DFT results

ordered Hf<sub>0.25</sub>Zr<sub>0.5</sub>Ti<sub>0.25</sub>O<sub>2</sub> (Amm2, orthorhombic) by MACE-MPA-0+D3(BJ) (machine-learned potential) -> formation enthalpy -3.47 eV/atom